DFT results

Crystal & Symmetry & Theory & Volume [Å³/atom] \\
\hline
TaGa$_4$Zn$_8$Sb$_3$N$_{16}$ & P1, triclinic & HSEsol & 12.1 \\